crystal, space group, theory, result
Zr2Ni6Ge, P-3m1, r2SCAN, mean Bader charge (Zr) 1.67 e; mean Bader charge (Ni) -0.51 e; mean Bader charge (Ge) -0.26 e
Mg5AuZn2, I4/mcm, r2SCAN, mean Bader charge (Mg) 1.47 e; mean Bader charge (Au) -3.36 e; mean Bader charge (Zn) -2.00 e